LaSi2 (No. 141), O interstitial (O_i) by RPBE + defect scattering theory (remark: not checked against measurements) → residual resistivity in the dilute limit (averaged over directions) 13.9 μΩ cm per at.%
WSi2 (I4/mmm), interstitial W by r2SCAN + defect scattering theory (remark: not checked against measurements; only the initial slope, as a whole at.% may add far less; a host atom left its site as it relaxed) → residual resistivity in the dilute limit (averaged over directions) 155 μΩ cm per at.%, residual resistivity in the dilute limit (along a) 117 μΩ cm per at.%, residual resistivity in the dilute limit (along c) 230 μΩ cm per at.%
Cu (No. 225), Au substitutional (Au_Cu) by RPBE + defect scattering theory (remark: spin-orbit coupling would change it) → residual resistivity in the dilute limit 0.305 μΩ cm per at.%
Al3Ni5 (No. 65), O interstitial (O_i), with the a axis shorter than b by r2SCAN + defect scattering theory (remark: not checked against measurements) → residual resistivity in the dilute limit (averaged over directions) 23.2 μΩ cm per at.%, residual resistivity in the dilute limit (along a) 19.7 μΩ cm per at.%, residual resistivity in the dilute limit (along b) 31.5 μΩ cm per at.%, residual resistivity in the dilute limit (along c) 18.3 μΩ cm per at.%
Al3Sc (No. 221), S interstitial (S_i) by r2SCAN + defect scattering theory (remark: not checked against measurements; a host atom left its site as it relaxed) → residual resistivity in the dilute limit 22.2 μΩ cm per at.%
SiZr2 (No. 140), Zr interstitial (Zr_i) by r2SCAN + defect scattering theory (remark: not checked against measurements) → residual resistivity in the dilute limit (averaged over directions) 56.7 μΩ cm per at.%, residual resistivity in the dilute limit (along a) 73.4 μΩ cm per at.%, residual resistivity in the dilute limit (along c) 23.3 μΩ cm per at.%
CaSi (No. 63), O interstitial (O_i) by LAK + defect scattering theory (remark: not checked against measurements) → residual resistivity in the dilute limit (averaged over directions) 33.8 μΩ cm per at.%
CoSi2 (No. 225), off-center O on the Co site by PBEsol + defect scattering theory (remark: not checked against measurements) → residual resistivity in the dilute limit 21.9 μΩ cm per at.%
Ni2Al3 (P-3m1), interstitial N by PBEsol + defect scattering theory (remark: not checked against measurements) → residual resistivity in the dilute limit (averaged over directions) 26.7 μΩ cm per at.%
AlPd (No. 198), Cl interstitial (Cl_i) by RPBE + defect scattering theory (remark: not checked against measurements; a host atom left its site as it relaxed) → residual resistivity in the dilute limit 56.9 μΩ cm per at.%
AlCu (No. 12), Ru on the Al site (Ru_Al), the 4i Al site whose nearest neighbor is Cu at 2.43 Å, cell with β = 125° by RPBE + defect scattering theory (remark: not checked against measurements) → residual resistivity in the dilute limit (averaged over directions) 23.7 μΩ cm per at.%
VSi2 (P6222), interstitial B by LAK + defect scattering theory (remark: not checked against measurements; only the initial slope, as a whole at.% may add far less) → residual resistivity in the dilute limit (averaged over directions) 43.7 μΩ cm per at.%